* bare Ru(0001), tricarbonyl(2,3-dimethylbutadiene)ruthenium adsorbed on a full inhibitor layer of (dimethylamino)trimethylsilane (bound by SiMe3(NMe2) → SiC5H14N* + ½ H2; 1.9 per nm²), 1.57 nm² cell: r2SCAN+rVV10 (remark: it binds more strongly between the inhibitors) interatomic distance of the closest molecule–inhibitor hydrogen–hydrogen pair 2.23 Å, elevation of the precursor's Ru above the highest non-hydrogen atom of the undisturbed layer 2.6 Å, net Bader charge of the adsorbed molecule -0.03 e